First-principles data

## CaYPd4Si2P2 (P4mm), uniaxially strained by +3% along [110], zero transverse strain
PBEsol results
reflectance R at λ = 589 nm: 47.62 %
589 nm refractive index: 2.670
k at 589 nm: 2.631
193 nm refractive index: 1.833
k at 193 nm: 1.766

## YPd2Ge2 (I4/mmm)
r2SCAN-L results
reflectance R at λ = 589 nm: 42.87 %
589 nm refractive index: 2.037
k at 589 nm: 2.245
193 nm refractive index: 1.719
k at 193 nm: 1.945

## AcAgSeO6 (P312)
rMS-RPBEl results
reflectance R at λ = 589 nm: 24.15 %
589 nm refractive index: 1.620
k at 589 nm: 1.296
193 nm refractive index: 2.112
k at 193 nm: 0.358

## RuIrCo (Pmm2)
r2SCAN results
reflectance R at λ = 589 nm: 74.74 %
589 nm refractive index: 3.199
193 nm refractive index: 0.872

## ZrTiPt2Pd4 (P4/mmm)
TM results
reflectance R at λ = 589 nm: 64.12 %
589 nm refractive index: 5.095
k at 589 nm: 4.433
193 nm refractive index: 1.130
k at 193 nm: 1.980

## Ca2Mg5Si3 (P4mm), with the lattice vectors of Sr2Mg5Si3
r2SCAN results
reflectance R at λ = 589 nm: 50.52 %
589 nm refractive index: 4.176
k at 589 nm: 2.639
193 nm refractive index: 0.572
k at 193 nm: 1.914

## Ca3In2O6 (I4/mmm), at a pressure of 3 GPa
HSE06+BSE results
reflectance R at λ = 589 nm: 12.52 %
589 nm refractive index: 2.095

## La3Cu4Sn4 (I-43m)
r2SCAN results
reflectance R at λ = 589 nm: 57.69 %
589 nm refractive index: 2.820
k at 589 nm: 3.474
193 nm refractive index: 0.984
k at 193 nm: 1.929

## Ni7GeAs2 (I4/mmm)
r2SCAN results
reflectance R at λ = 589 nm: 63.19 %
589 nm refractive index: 2.215
k at 589 nm: 3.706
193 nm refractive index: 1.625
k at 193 nm: 1.843

## Nb4Fe5Ge (P4/mmm)
PBEsol results
reflectance R at λ = 589 nm: 60.87 %
589 nm refractive index: 4.100
k at 589 nm: 3.988
193 nm refractive index: 1.052
k at 193 nm: 2.749

## Al4GaN4As (I-4m2), +3% uniaxial strain along [001], other dimensions held
r2SCAN results
remark: doubtful
reflectance R at λ = 589 nm: 6.966 %
589 nm refractive index: 1.683
k at 589 nm: 0.193

## Cu2BiSbS2H4 (Amm2)
PBEsol results
reflectance R at λ = 589 nm: 51.70 %
589 nm refractive index: 4.462
k at 589 nm: 2.667
193 nm refractive index: 1.329
k at 193 nm: 1.924